DFT results

Crystal; Symmetry; Case; Functional; Remark; Result
CaCl2-type PtO2; -; native oxygen interstitial, μ_i fixed by the host's decomposition phases; r2SCAN with HSE06 band edges; -; defect formation energy E^f for a mid-gap Fermi level 3.86 eV
CaIrZn3; P4/nmm; dilute Mg solute; DFT-r2SCAN; "it replaces Zn; with a chemical potential of -0.19 eV for the replaced atom"; enthalpy of solution from the pure element -0.03 eV